Task: estimate the r2SCAN result for GaAl3As2PSb (Pm).
Answer: average volume per atom 24 Å3/atom